Calculated properties

As vacancy near the interface of Al₂O₃ on As-terminated GaAs(001), GaAs side of interface 1 (upper As-terminated (001) face, against Al₂O₃), 0.7 Å deep, coordinated by 2 Al + 2 Ga / TASK (remark: one site in one model; one charge is only metastable; the defect moves or rebonds away from this site; includes a wider rearrangement of the stack; the same calculation in HSE06 missed its lab check) / (+1/0) charge transition level above the VBM of GaAs: -0.57 eV
a P vacancy near the interface of pseudomorphic In0.5Ga0.5P on GaAs(001), 3.5 Å into the In0.5Ga0.5P from interface 1, at a site bonded to 2 Ga + 2 In / r2SCAN (remark: one site in one model; one charge is only metastable; includes a wider rearrangement of the stack; the same calculation in HSE06 missed its lab check) / (-1/-2) charge transition level above the VBM of GaAs: 1.05 eV
an As vacancy near the interface of HfO2 on Ga-terminated GaAs(001), 1.8 Å into the GaAs from interface 1, the upper cation-terminated (001) face of GaAs against HfO2, at a site bonded to 4 Ga / TASK (remark: one site in one model; one charge is only metastable; includes a wider rearrangement of the stack; not converged with the cell's size; the same calculation in HSE06 missed its lab check) / (-1/-2) charge transition level above the VBM of GaAs: 1.81 eV